Relaxed structures from a DFT study of the gas-phase protolysis Rh(Me-amd)(CO)2 + HBr → RhBr(CO)2 + HMe-amd; HMe-amd: N,N'-dimethylacetamidine, Me-amd: N,N'-dimethylacetamidinate

They can include metastable forms and fragments. Learned potentials proposed many of the starting structures.

The products' complex (1 Br, 6 C, 10 H, 2 N, 2 O and 1 Rh atoms, singlet), relaxed in ωB97X-D3(BJ):
22
pbc="F F F"
Rh 0.401 -0.755 -2.016
C 2.124 -0.67 0.47
H 2.644 -1.238 -0.312
H 2.69 0.261 0.633
H 2.142 -1.273 1.393
N 0.765 -0.393 0.014
C -0.087 0.216 0.773
C 0.214 0.684 2.17
H 1.162 0.283 2.543
H -0.59 0.39 2.859
H 0.278 1.784 2.176
N -1.333 0.463 0.302
C -2.247 1.427 0.89
H -2.504 1.156 1.925
H -1.843 2.453 0.877
H -3.176 1.417 0.304
C 0.114 -0.936 -3.858
O -0.064 -1.019 -4.979
C 0.156 -2.566 -1.666
O -0.014 -3.67 -1.426
Br 0.594 1.673 -2.378
H -1.425 0.313 -0.695

The reactants' complex (1 Br, 6 C, 10 H, 2 N, 2 O and 1 Rh atoms, singlet), relaxed in ωB97X-D3(BJ):
22
pbc="F F F"
Rh 0.06 -0.418 -1.603
C 2.365 -0.399 0.657
H 3.129 -0.777 -0.037
H 2.863 0.313 1.337
H 1.996 -1.251 1.257
N 1.314 0.243 -0.104
C 0.277 0.837 0.487
C 0.169 1.09 1.96
H 1.154 1.289 2.402
H -0.249 0.19 2.44
H -0.498 1.935 2.171
N -0.688 1.08 -0.398
C -2.031 1.442 0.01
H -2.525 0.649 0.601
H -2.034 2.371 0.604
H -2.637 1.625 -0.888
C -1.388 -0.711 -2.769
O -2.291 -0.872 -3.445
C 1.116 -1.755 -2.403
O 1.778 -2.569 -2.85
Br -1.182 -2.528 0.879
H -0.7 -1.784 -0.306
